Computed values

Calculations on a free-standing (100) slab, 0.66 nm thick, of CoSi (space group P213, no. 198) (thickness 12 atomic layers, each face terminated by Co and Si and cut 0.87 Å above the subsurface Co/Si layer, ordered F adatoms on the top face only, areal density 5.2 nm⁻²) with PBEsol on rescaled r²SCAN geometries (remark: not checked against measurements) yield a surface binding energy per adsorbed F atom with respect to ½ F2 (negative if favourable, not ZPE-corrected) of -3.79 eV.

With PBEsol on rescaled r²SCAN geometries, we obtain for a free-standing (100) slab, 0.61 nm thick, of Al3Sc (space group Pm-3m, no. 221) (3 atomic layers, Al-terminated on both sides, ordered F adlayer of 6 atoms/nm² on the top surface) (remark: not checked against measurements) a surface binding energy per adsorbed F atom with respect to ½ F2 (negative if favourable, not ZPE-corrected) of -4.31 eV.